Calculated properties

With r2SCAN+rVV10, we obtain for tetragonal (P42/nmc) ZrO2 with La on 6.25% of the cation sites and F on 3.12% of the anion sites (stress-free, one quasi-random Zr30La2O62F2 cell) an effective coordination number of fluorine of 2.7 and an average bond distance of F to its bonded neighbors of 2.221 angstrom.
Calculations on tetragonal (P42/nmc) HfO$_{2}$:Al,F with Al at a cation-site fraction of 6.25% and F at an anion-site fraction of 3.12% (stress-free, one quasi-random Hf30Al2O62F2 cell) with r2SCAN+rVV10 yield an effective coordination number of fluorine of 1.8 and an average bond distance of F to its bonded neighbors of 2.051 angstrom.
With r2SCAN+rVV10, we obtain for ZrO$_{2}$ in the monoclinic P21/c phase, Sc substituting on 12.5% of cation sites and F on 6.25% of anion sites (stress-free, one quasi-random Zr28Sc4O60F4 cell) an effective coordination number of fluorine of 2.9 and an average bond distance of F to its bonded neighbors of 2.196 angstrom.
Calculations on monoclinic (P21/c) ZrO2 with Gd on 12.5% of the cation sites and F on 6.25% of the anion sites (stress-free, one quasi-random Zr28Gd4O60F4 cell) with r2SCAN+rVV10 yield an effective coordination number of fluorine of 2.9 and an average bond distance of F to its bonded neighbors of 2.226 angstrom.
Calculations on (Al, F)-codoped HfO$_{2}$ in the antipolar Pbca structure (3.12% cation and 1.56% anion substitution, respectively) (stress-free, one quasi-random Hf31AlO63F cell) with r2SCAN+rVV10 yield an effective coordination number of fluorine of 2.6 and an average bond distance of F to its bonded neighbors of 2.216 angstrom.
With r2SCAN+rVV10, we obtain for tetragonal (P42/nmc) ZrO$_{2}$:Al,F with Al at a cation-site fraction of 12.5% and F at an anion-site fraction of 6.25% (stress-free, one quasi-random Zr28Al4O60F4 cell) an effective coordination number of fluorine of 2.0 and an average bond distance of F to its bonded neighbors of 2.040 angstrom.
With r2SCAN+rVV10, we obtain for (Al, F)-codoped ZrO$_{2}$ in the antipolar Pbca structure (3.12% cation and 1.56% anion substitution, respectively) (stress-free, one quasi-random Zr31AlO63F cell) an effective coordination number of fluorine of 2.7 and an average bond distance of F to its bonded neighbors of 2.241 angstrom.
Calculations on non-polar orthorhombic (Pbcn) HfO2 with Y on 3.12% of the cation sites and F on 1.56% of the anion sites (stress-free, one quasi-random Hf31YO63F cell) with r2SCAN+rVV10 yield an effective coordination number of fluorine of 2.9 and an average bond distance of F to its bonded neighbors of 2.198 angstrom.
With r2SCAN+rVV10, we obtain for (Gd, F)-codoped HfO$_{2}$ in the antipolar Pbca structure (3.12% cation and 1.56% anion substitution, respectively) (stress-free, one quasi-random Hf31GdO63F cell) an effective coordination number of fluorine of 3.0 and an average bond distance of F to its bonded neighbors of 2.206 angstrom.
Calculations on HfO$_{2}$ in the monoclinic P21/c phase, Al substituting on 12.5% of cation sites and F on 6.25% of anion sites (stress-free, one quasi-random Hf28Al4O60F4 cell) with r2SCAN+rVV10 yield an effective coordination number of fluorine of 2.1 and an average bond distance of F to its bonded neighbors of 2.083 angstrom.
With r2SCAN+rVV10, we obtain for tetragonal (P42/nmc) ZrO$_{2}$:Gd,F with Gd at a cation-site fraction of 6.25% and F at an anion-site fraction of 3.12% (stress-free, one quasi-random Zr30Gd2O62F2 cell) an effective coordination number of fluorine of 2.8 and an average bond distance of F to its bonded neighbors of 2.229 angstrom.
With r2SCAN+rVV10, we obtain for (La, F)-codoped ZrO$_{2}$ in the antipolar Pbca structure (3.12% cation and 1.56% anion substitution, respectively) (stress-free, one quasi-random Zr31LaO63F cell) an effective coordination number of fluorine of 2.6 and an average bond distance of F to its bonded neighbors of 2.227 angstrom.
Calculations on polar o-ZrO$_{2}$ co-doped with cation-site Y (6.25%) and anion-site F (3.12%) (stress-free, one quasi-random Zr30Y2O62F2 cell) with r2SCAN+rVV10 yield an effective coordination number of fluorine of 3.0 and an average bond distance of F to its bonded neighbors of 2.221 angstrom.
With r2SCAN+rVV10, we obtain for tetragonal (P42/nmc) HfO$_{2}$:Gd,F with Gd at a cation-site fraction of 6.25% and F at an anion-site fraction of 3.12% (stress-free, one quasi-random Hf30Gd2O62F2 cell) (remark: the tetragonal cell is distorted, and is tetragonal only on average) an effective coordination number of fluorine of 2.7 and an average bond distance of F to its bonded neighbors of 2.192 angstrom.
Calculations on a Pbcn-phase HfO$_{2}$ supercell with substitutional doping of 6.25 Y per 100 cations and 3.12 F per 100 anions (stress-free, one quasi-random Hf30Y2O62F2 cell) with r2SCAN+rVV10 yield an effective coordination number of fluorine of 2.9 and an average bond distance of F to its bonded neighbors of 2.204 angstrom.